Calculated properties

Q: What does MACE-MPA-0 (machine-learned potential) give for MoTaC2 in P-6m2 (superlattice with 1/1 periodicity)?
A: The mean atomic volume is 11.0 Å^3/atom.

Task: estimate the HSE06 hybrid DFT result for Pb2Ca2AsP in P4mm.
Answer: C33 69.19 GPa, C44 20.10 GPa, frequency of the highest optical mode at Γ in the computed cell 312.1 cm⁻¹, Poisson's ratio (Voigt–Reuss–Hill average) 0.273, longitudinal wave speed cL in a polycrystal 3.516 km/s and transverse wave speed cT in a polycrystalline solid 1.965 km/s

Q: What does OFR2 give for W3Mo3Ta2 in Pmmn (superlattice with 2/2 periodicity)?
A: The average DOS within approximately ±0.4 eV of the Fermi level is 0.445 states/eV per atom.

Q: What does HSE03+SOC give for Sn2AuPdCu2 in P4/nmm (superlattice with 2/2 periodicity)?
A: The average DOS within approximately ±0.4 eV of the Fermi level is 0.289 states/eV per atom.

Task: estimate the PBEsol+DMFT result for Sc2Ru3Co in R-3m.
Answer: maximum long-time d-shell magnetic moment in the paramagnetic phase 0.401 μ_B, maximum instantaneous local moment of a d shell 1.534 μ_B and quasiparticle mass renormalisation 1.359

Task: estimate the HSE06 hybrid DFT result for GaInCu2Ag2Sc2 in P-4m2 (superlattice with 1/1 periodicity).
Answer: B0 97 GPa

Task: estimate the r2SCAN meta-GGA result for Hf4Zr3Ti3Rh2 in R-3m (1 + 1 superlattice).
Answer: mass per unit volume 9.478 g/cc, average nearest-neighbour interatomic distance 2.729 Å, unit-cell parameter a 5.730 Å, lattice parameter c 24.71 Å, mean Ti–neighbor distance (12 nearest neighbors) 2.951 Å and mean Zr–neighbor distance (12 nearest neighbors) 3.030 Å

Q: What does DFT (PBEsol) give for SnAlAg2Co4 in P4/mmm (superlattice with 1/1 periodicity)?
A: The average DOS within approximately ±0.4 eV of the Fermi level is 0.986 states/eV per atom, the spin polarization P close to the Fermi level is -45.72 %, the largest single-site spin moment (m_max) is 1.004 μ_B, the spin-orbit-induced magnetic anisotropy energy (positive for an easy axis) is 0.038 meV atom⁻¹, the magneto-crystalline anisotropy energy (MAE) per volume (positive values favour an easy axis) is 0.464 MJ/m³ and the M_orb for the most magnetic atomic species is 0.063 μ_B.

Task: estimate the HSE06 hybrid DFT result for Ru4SiGe in P21/c (2 + 2 superlattice) (remark: doubtful: it includes the strain energy of another functional's geometry).
Answer: heat of formation -0.36 eV per atom

Q: What does DFT (PBEsol) give for Sn2Ti4CP in P-3m1 (superlattice with 1/1 periodicity)?
A: The average DOS within approximately ±0.4 eV of the Fermi level is 0.575 states/eV per atom.

Q: What does HSE06 hybrid DFT give for Nb2IrPtSi2 in Pmc21 (1 + 1 superlattice)?
A: The average DOS within approximately ±0.4 eV of the Fermi level is 0.334 states/eV per atom.

Task: estimate the M06-SX result for ZrTaSeTe3 in P3m1.
Answer: average DOS within approximately ±0.4 eV of the Fermi level 0.299 states/eV per atom

Task: estimate the DFT (PBEsol) result for GaAlCo4Nb2 in P4/nmm (superlattice with 2/2 periodicity).
Answer: magnetic moment per atom 0.49 μB/atom

Q: What does HSE06 hybrid DFT give for InAuGeSe2S2 in C2 (superlattice with 3/3 periodicity)?
A: The theoretical bandgap energy is 1.59 eV.

Q: What does PET-OMat-S (machine-learned potential) give for Cu2NbTi3 in P4/mmm?
A: The Voigt–Reuss–Hill shear modulus is 22.91 GPa, the Hill-averaged Young's modulus is 64.67 GPa, the C11 is 137.9 GPa, the C12 is 133.3 GPa, the C13 is 102.6 GPa and the C33 is 147.2 GPa.

Task: estimate the HSE06 hybrid DFT result for Al4Au3SrBaAs in Pmm2 (superlattice with 1/1 periodicity).
Answer: heat of formation -0.62 eV per atom

Task: estimate the MS2 result for WMoN2 in P-6m2 (superlattice with 1/1 periodicity).
Answer: average DOS within approximately ±0.4 eV of the Fermi level 0.558 states/eV per atom

Q: What does DFT (PBEsol) give for cubic barium zirconium oxide (remark: doubtful)?
A: The direction-averaged hole mass mh (harmonic mean) is 1.216 m_0.

Q: What does r2SCAN+D3(BJ) give for a sheet of Ti2PSe2 (two layers, turned 180°, Se over P)?
A: The unit-cell parameter a is 3.502 Å, the average nearest-neighbour interatomic distance is 2.501 Å, the vertical distance between the top and bottom atoms is 14.95 Å and the center-to-center interlayer distance is 8.999 Å.

Task: estimate the PET-MAD-S 1.6+D3(BJ) (machine-learned potential) result for RbBrF in I4/mmm.
Answer: Voigt–Reuss–Hill shear modulus 10.03 GPa, Hill-averaged Young's modulus 26.47 GPa, C11 36.87 GPa, C12 16.51 GPa, C13 11.98 GPa and C33 72.08 GPa

Q: What does r2SCAN meta-GGA give for Ir6MoMn in P-6m2 (superlattice with 1/1 periodicity)?
A: The heat of formation is -0.29 eV per atom.

Task: estimate the v2-sregTM result for PtAuIn3 in P2/m (1 + 1 superlattice).
Answer: average DOS within approximately ±0.4 eV of the Fermi level 0.309 states/eV per atom

Q: What does rev-vdW-DF2 give for TlRbF2 in Pmmn (superlattice with 2/2 periodicity)?
A: The heat of formation is -2.23 eV per atom.

Task: estimate the AM05 result for K2BrCl in P4/mmm (superlattice with 1/1 periodicity).
Answer: theoretical bandgap energy 4.72 eV